Simulation summary

* C4H14Na2O9S4 (Pc): r²SCAN+rVV10 band gap pressure coefficient -43.5 meV/GPa, calculated band gap volume deformation potential 0.90 eV, calculated derivative of the smallest direct gap with respect to ln V 0.88 eV, bulk modulus B 20.8 GPa
* Ru4O3F9 (P1, #1): r2SCAN meta-GGA band gap pressure coefficient -14.7 meV/GPa, calculated band gap volume deformation potential 0.78 eV, calculated derivative of the smallest direct gap with respect to ln V 0.50 eV, d ln μ/d ln V of the magnetic moment μ 0.27, bulk modulus B 52.7 GPa
* MoTaS4 (Pm, #6): r²SCAN+rVV10 band gap pressure coefficient -33.0 meV/GPa, calculated band gap volume deformation potential 1.33 eV, calculated derivative of the smallest direct gap with respect to ln V 0.72 eV, d ln μ/d ln V of the magnetic moment μ 2.04, bulk modulus B 40.2 GPa
* TbOF (R-3m): r2SCAN meta-GGA (remark: 4f levels left out) band gap pressure coefficient 11.1 meV/GPa, calculated band gap volume deformation potential -1.67 eV, calculated derivative of the smallest direct gap with respect to ln V -1.67 eV, bulk modulus B 151 GPa